DFT results

| Formula | Symmetry | System | Theory | V/N [Å³ per atom] |
|---|---|---|---|---|
| CdZn4Se4Te | R3m, No. 160 | P = 1 GPa | CHGNet 0.3.0 (machine-learned potential) | 25.2 |
| Ca4Au2BiP | P2/m | - | PET-OMat-S (machine-learned potential) | 25.4 |